Computed values

DFT-PBEsol gives intermetallic TaCoW2 (F-43m) (remark: not the ground state) an enthalpy of formation of 0.08 eV/atom.
DFT-PBEsol predicts that ordered NiGa0.25Al0.75 (P4/mmm) has an enthalpy of formation of -0.62 eV/atom.
DFT-PBEsol gives Fe2Pb (P63/mmc) an enthalpy of formation of 0.57 eV/atom.
DFT-PBE predicts that ordered In0.75Ga0.25As (P-43m) has an enthalpy of formation of -0.25 eV/atom.
DFT-PBEsol gives the potassium scandium zirconium oxide KScZr2O6 (I-42m) an enthalpy of formation of -3.13 eV/atom.
DFT-PBE gives Na2LiGa3S3Se3 (P31m) (P31m atomic arrangement with 33% mixed pairs) an enthalpy of formation of -0.76 eV/atom.
DFT-PBE gives the hafnium molybdenum carbide HfMoC2 (R-3m) an enthalpy of formation of -0.50 eV/atom.
DFT (LDA) gives the gold thallium selenide AuTlSe2 (I-4m2) an enthalpy of formation of 0.04 eV/atom.
DFT-PBE gives MgSiSb2 (Pna21) (remark: doubtful: it includes the strain energy of another functional's geometry) an enthalpy of formation of -0.05 eV/atom.
DFT-PBE gives intermetallic PtAgRu3 (R3m) an enthalpy of formation of 0.23 eV/atom.
DFT-PBEsol gives Ga3PAsSb (P3m1) an enthalpy of formation of -0.23 eV/atom.
DFT-PBEsol predicts that In3P2As (Cm) (Cm atomic arrangement with 39% mixed pairs) has an enthalpy of formation of -0.19 eV/atom.
WC predicts that the lanthanum lutetium yttrium oxide LaLuY2O6 (P3m1) (remark: doubtful: it includes the strain energy of another functional's geometry) has an enthalpy of formation of -3.55 eV/atom.
DFT-PBEsol gives tetranickel nitride (Ni4N) (Pm-3m) an enthalpy of formation of 0.05 eV/atom.
DFT (LDA) predicts that Ga2Se2Te (R-3m) (remark: doubtful: it includes the strain energy of another functional's geometry) has an enthalpy of formation of -0.29 eV/atom.
MACE-MPA-0 (machine-learned potential) gives the lead hafnium titanium oxide Pb2HfTiO6 (Pmm2) an enthalpy of formation of -2.59 eV/atom.